- LiSiB (100) (Pnma): r2SCAN meta-GGA work function Φ 2.84 eV
- CsCl-type CoSi (211) (Pm-3m): r2SCAN meta-GGA work function Φ 4.87 eV; vs observed: CoSi (P213): work function = 4.87 eV (polycrystal)
- Ag2Ta6N5 (0001) (P-3m1): DFT-LDA work function Φ 4.62 eV
- TiV4WAg2 (P4/nmm), (001) surface: r2SCAN meta-GGA work function Φ 4.39 eV
- FeCo2B (Pnma), (201) surface: r2SCAN meta-GGA work function Φ 4.69 eV
- Ni5Te3 (Pmmn), (001) surface, no spin: r2SCAN meta-GGA work function Φ 4.40 eV
- Zr5Al13Ge2 (I4/m), (132) surface: r2SCAN meta-GGA work function Φ 3.99 eV
- IrGe (Pnma), (011) surface: r2SCAN meta-GGA work function Φ 4.74 eV
- PbBi (111) (Cmcm): optB86b-vdW work function Φ 4.03 eV
- C14 ZrAl2 (21-30) (P63/mmc): r2SCAN meta-GGA work function Φ 3.98 eV
- TaNiB2 (201) (Pnma), NSP calculation: r2SCAN meta-GGA work function Φ 4.77 eV
- NiPd4 (112) (I4/m): r2SCAN meta-GGA work function Φ 4.73 eV
- WMo2Ni3Pd3 (010) (Ama2), NSP calculation: r2SCAN meta-GGA work function Φ 4.95 eV
- MgSiTe3 (001) (P-1): DFT (PBEsol) work function Φ 5.57 eV
- Hf2N (111) (Pnnm): r2SCAN meta-GGA work function Φ 4.01 eV
- BaIr4Sb12 (Im-3), (310) surface: r2SCAN meta-GGA work function Φ 4.32 eV